Calculated properties

formula	space group	system	theory	remark	initial-state N 1s binding-energy shift from the perfect crystal (one atom 1.4 Å from the defect's centre) [eV]	initial-state N 1s binding-energy shift from the perfect crystal (one atom 1.7 Å from the defect's centre) [eV]	initial-state O 1s binding-energy shift from the perfect crystal (one atom 1.9 Å from the defect's centre) [eV]	initial-state N 1s binding-energy shift from the perfect crystal (one atom 2.1 Å from the defect's centre) [eV]	initial-state Si 2p binding-energy shift from the perfect crystal (one atom 2.4 Å from the defect's centre) [eV]	initial-state Si 2p binding-energy shift from the perfect crystal (one atom 2.7 Å from the defect's centre) [eV]
Si2N2O	Cmc21	P on Si's site next to P on Si's site, charge 0	r²SCAN	such values missed their lab check	-1.32	0.19	0.36	0.12	0.29	-0.54